Computed values

Q: What does r²SCAN give for CaRbPO4 (P2_1/m, #11)?
A: The magnetic moment is 0.00 μB/atom.

Task: estimate the r²SCAN result for MgAgAs-type BiPtPr.
Answer: density 11.15 g/cm³, energy above competing phases -111 meV/atom and states at Fermi level 0.01 per eV per atom

Task: estimate the r²SCAN+U result for Cu6LuO8 (Fm-3m, #225).
Answer: density 5.81 g/cm³ and energy above competing phases 60 meV/atom

Task: estimate the r²SCAN result for InMoHf2 (P4/mmm, #123).
Answer: density 11.81 g/cm³, energy above competing phases -63 meV/atom, cohesive energy 5.46 eV/atom and states at Fermi level 0.51 per eV per atom

Q: What does r²SCAN+U give for V6MgO5F19 (P1, #1)?
A: The largest atomic moment is 0.73 μB, the magnetisation is 0.00 T and the lead of parallel spins over the best other order is -4 meV per magnetic atom.

Task: estimate the HSE06 result for AlMgLiF6 (P321, #150).
Answer: theoretical least direct gap 10.48 eV

Task: estimate the HSE06 result for Bi2Sn3Se6 (Cmcm).
Answer: theoretical least direct gap 0.63 eV and theoretical band gap with spin-orbit coupling 0.00 eV

Task: estimate the r²SCAN+rVV10 result for Hg2SiSe2S2 (C2, #5).
Answer: shear modulus 19 GPa and Young's modulus 50 GPa